DFT results

With r²SCAN+rVV10, we obtain for BiGe<sub>2</sub>Sb<sub>3</sub>Se<sub>8</sub> (Pm, No. 6) a volume per atom of 26.4 Å^3/atom. Calculations on a neutral Pd vacancy in BaPdGeSi2 (I4mm) (45-atom cell, from the pure elements) with HSE06 (remark: doubtful: it includes the strain energy of another functional's geometry) yield a ΔE<sub>f</sub> of 3.16 eV.